According to r²SCAN, a (11-20)-oriented surface of lithium borocarbide [#194] (4.1 Å film) has a calculated band gap of 0.44 eV.

At the PBE+D3 level, the (001) surface of rock-salt InN [Fm-3m] (9.4 Å film) shows a work function of 4.32 eV.

According to PBE+D3(BJ), an ultrathin sheet of MnReS4 [#2] (2 layers) (remark: doubtful) has an electron affinity of 4.80 eV.

At the PBEsol+D3(BJ) level, GeSiO4 [P21] shows a calculated widest gap near the Fermi level of 3.869 eV and a calculated gap between filled and empty levels of 3.869 eV.

According to GGA-PBE, a neutral F interstitial in Fe2TeO6 [P42/mnm] (36-atom cell, from the pure elements) (remark: not the ground state) has a formation energy of 0.88 eV.

At the r2SCAN+rVV10 level, In substituting for Sn in Ba2SnTiO6 [Fm-3m] (1 in 4) (remark: doubtful) shows a net spin moment of the cell of 0.291 μB and a largest spin moment on one atom of 0.025 μB.

According to rSCAN, stibioclaudetite (SbAsO3) [P21/c] (remark: doubtful: it includes the strain energy of another functional's geometry) has a formation energy of -1.40 eV per atom.

At the DFT-LDA level, TaNbW2Se8 [Pmm2] shows a density of states within about 0.4 eV of the Fermi level of 0.363 states/eV per atom.

According to r2SCAN+SOC, a (0 1 0)-oriented surface of MoAg [#11] (12.3 Å film) has a density of states within about 0.2 eV of the Fermi level of 0.676 states/eV per atom.

At the GGA-PBE level, an ultrathin sheet of Hf2Sn2Se3S5 [#8] (1 layer) (remark: doubtful) shows an ionization energy of 6.39 eV.

According to GGA-PBE, the point defect As_{Si} in Ge2Si [#11] (1 in 8) (remark: doubtful) has a substitution energy of 0.25 eV.

According to rev-vdW-DF2, the point defect Ti_{Zr} in Zr4Co7Ge6 [#229] (1 in 8) (remark: doubtful: it includes the strain energy of another functional's geometry) has a substitution energy of 0.56 eV.

According to rev-vdW-DF2, γ-GaSe [R3m] has a hole mass (harmonic mean over directions) of 0.186 m_e. When GaSe (phase not stated) is measured, the hole mass is 0.5 m_e (density-of-states, approximate value, p-type, Hall constant).

At the DFT-LDA level, a (10-10)-oriented surface of NiAs-type molybdenum mononitride [#194] (5.0 Å film) shows a density of states within about 0.4 eV of the Fermi level of 0.565 states/eV per atom.

According to vdW-DF-C09, Ga2NP [#156] has a calculated band gap of 0.00 eV.

At the MACE-MPA-0 (machine-learned potential) level, Cl substituting for Se in WMoSe2Te2 [P-6m2] (1 in 8) (remark: doubtful: it includes the strain energy of another functional's geometry) shows a substitution energy of 0.35 eV.